DFT results

ZnBr2·2H2O (space group Immm) by r2SCAN+rVV10 -> average Bader volume per Zn atom 12.0 Å³, average Bader volume per O atom 18.0 Å³, average Bader volume per H atom 2.4 Å³, average Bader volume per Br atom 38.9 Å³
tetragonal Al8Cr4Th (space group I4/mmm) by r2SCAN -> average Bader volume per Th atom 23.4 Å³, average Bader volume per Cr atom 16.4 Å³, average Bader volume per Al atom 15.7 Å³
cubic CuMoZrHf (space group F-43m) by r2SCAN -> average Bader volume per Hf atom 15.4 Å³, average Bader volume per Zr atom 14.8 Å³, average Bader volume per Mo atom 23.4 Å³, average Bader volume per Cu atom 17.1 Å³
trigonal Ti2NiAg2Se6 (space group P-31m) by r2SCAN -> average Bader volume per Ag atom 19.0 Å³, average Bader volume per Ni atom 11.2 Å³, average Bader volume per Ti atom 9.8 Å³, average Bader volume per Se atom 26.9 Å³
MoPt (space group Pmma) by r2SCAN -> average Bader volume per Mo atom 13.1 Å³, average Bader volume per Pt atom 17.2 Å³
hexagonal FeMnGe (space group P-62m) by r2SCAN -> average Bader volume per Mn atom 11.3 Å³, average Bader volume per Fe atom 12.3 Å³, average Bader volume per Ge atom 15.7 Å³
tetragonal GaHf4Si (space group P4/mcc) by r2SCAN -> average Bader volume per Hf atom 18.1 Å³, average Bader volume per Ga atom 20.8 Å³, average Bader volume per Si atom 21.0 Å³
tetragonal RbLaSiC4N8 (space group I-4) by r2SCAN -> average Bader volume per Rb atom 29.5 Å³, average Bader volume per La atom 18.6 Å³, average Bader volume per Si atom 3.2 Å³, average Bader volume per C atom 7.2 Å³, average Bader volume per N atom 19.5 Å³